Simulation summary

DFT-HSE06 gives the (100) surface of CsSrCl3 (space group P4/mbm) (3.9 Å film) a calculated lowest direct band-gap energy E_dir of 5.396 eV.

r2SCAN+D3(BJ) gives Li2IrI3Br3 (space group P1) a bulk elastic modulus of 18 GPa.

rev-vdW-DF2 gives NbRhCo4 (space group F-43m) a density of electronic states g(E) within roughly 0.4 eV on either side of the Fermi level of 1.393 states/eV per atom, a spin polarisation near the Fermi level of -49.81 % and a maximum site-projected spin moment of 1.300 μB.

DFT-PBEsol gives MgGa6Al (space group P4/mmm) a heat of formation of -0.03 eV/atom.

DFT-PBEsol gives the (10-11) surface of W6Ni7 (space group R-3m) (4.0 Å film) a density of electronic states g(E) within roughly 0.2 eV on either side of the Fermi level of 1.166 states/eV per atom.

DFT-PBEsol predicts that Ba3Sr2CaO6 (space group C2) has an average volume per atom of 18.2 Å³ per atom.

DFT (LDA) gives Pt3Ni7 (space group Pmm2) a density of electronic states g(E) within roughly 0.2 eV on either side of the Fermi level of 1.704 states/eV per atom, a spin polarisation near the Fermi level of -60.14 % and a maximum site-projected spin moment of 0.668 μB.

DFT-HSE06 predicts that the (110) surface of MgSc3In2 (space group P4/mmm) (7.5 Å film) has a density of electronic states g(E) within roughly 0.2 eV on either side of the Fermi level of 0.832 states/eV per atom.

DFT-r2SCAN predicts that a neutral vacant nickel site (Va_{Ni}) in IrRhNiAl3 (space group P3m1) (supercell size: 36 atoms) has an avg. 1NN radial relaxation around the defect (+ outward, − inward) of -0.094 angstrom and a maximum host-atom displacement of 0.146 angstrom.

DFT-PBEsol gives La6GeSe5 (space group C2/m) a lowest zone-centre optic mode frequency (negative when imaginary) of 73.29 cm⁻¹.

DFT-r2SCAN gives a neutral vacant platinum site (Va_{Pt}) (8-fold site) in Ca2Pt3InGa4 (space group P-4m2) (supercell size: 30 atoms, reference: pure elements) a formation energy E_f of 1.83 eV.

DFT-PBEsol predicts that chlorine incorporated on the selenium sublattice (Cl_{Se}) in NpOSe (space group P4/nmm) (substituted fraction x = 1/8) (remark: doubtful) has a density of electronic states g(E) within roughly 0.4 eV on either side of the Fermi level of 1.682 states/eV per atom and a spin polarisation near the Fermi level of 99.38 %.

BEEF-vdW predicts that the (10-10) face of TiMoC2 (space group R-3m) (4.4 Å thick film) (remark: doubtful: it includes the strain energy of another functional's geometry) has a surface energy of 3.36 J/m².

HSE03 predicts that zirconium incorporated on the lanthanum sublattice (Zr_{La}) (site 3 of 3) in BaLa5Sb6 (space group C2/m) (substituted fraction x = 1/15) has a density of electronic states g(E) within roughly 0.4 eV on either side of the Fermi level of 0.322 states/eV per atom.

DFT-HSE06 predicts that a neutral vacant sulfur site (Va_{S}) (next to 4 Zn) in MgZn3S2Se2 (space group Pm) (supercell size: 32 atoms) has a calculated max. energy gap near E_F of 2.898 eV and a calculated energy separation between the highest filled and lowest empty states of 2.898 eV.

DFT-r2SCAN predicts that Zr substituting for Sc in a sheet of ScInS3 (1 in 4) has a unit-cell edge length a of 3.842 angstrom, a lattice constant b of 6.569 angstrom, a thickness d from the bottommost to the topmost atom of 7.155 angstrom, a ⟨d⟩ from the doped site to its 6 NNs of 2.595 angstrom and a relative change in area per atom of 0.831 %.

PBEsol+DMFT gives CsMoO3 (space group P21/m) a largest persistent d-electron local moment in the paramagnet of 0.894 μB and a maximum short-time (τ = 0) d-shell moment of 1.662 μB.

DFT-PBEsol predicts that the (001) surface of RaAg2SiSe4 (space group I222) (12.5 Å film) has an ionization energy of 4.69 eV.

DFT-r2SCAN predicts that Sc2Se2Te (space group Immm) has a bulk elastic modulus of 47 GPa.

DFT-r2SCAN predicts that neutral oxygen in an interstitial position (O_{i}) in La2Ni (space group C2/m) (30-atom simulation cell, La-rich chemical potentials) (remark: doubtful: it includes the strain energy of another functional's geometry) has a formation energy E_f of -3.83 eV.

rMS-RPBEl predicts that a (001) thin film of TiCoGa2 (about 9 Å thick, orientation given in the ordered crystal's axes, with indium in place of the outermost gallium) has a calculated band gap of 0.00 eV.

BEEF-vdW predicts that a neutral Ta interstitial in Ta7NbN4 (space group P3m1) (48-atom cell, from the pure elements) (remark: doubtful: it includes the strain energy of another functional's geometry) has a formation energy E_f of 9.83 eV.

DFT-PBEsol gives a neutral vacant tantalum site (Va_{Ta}) in Ta2Pd (space group Fmmm) (supercell size: 27 atoms) a density of electronic states g(E) within roughly 0.4 eV on either side of the Fermi level of 0.771 states/eV per atom.

DFT-PBEsol predicts that a neutral N interstitial in Ru5Rh (space group P-6m2) (54-atom cell, Rh-rich) (remark: doubtful) has a formation energy E_f of 1.87 eV.